Calculated properties

We ran PBEsol ΔSCF on r2SCAN+rVV10 geometries on a surface Ru atom (bonded to H and 9 Ru, and to Al of the adsorbate; level with the adsorbate-free surface's top heavy atom) beside reacted AlHMe2 (split into CH4Al (on Ru) and CH3 (on Ru)) on pristine Ru(0001) (surface coverage 0.99 nm⁻²) (remark: its lab check passed, but had no case like this; other products may be lower) and found that its core-level Ru 3d5/2 binding energy (from the Fermi level, calibrated to one measured line) is 279.75 eV and its core-level Ru 3d5/2 binding-energy shift (relative to the substrate's own line) is -0.24 eV.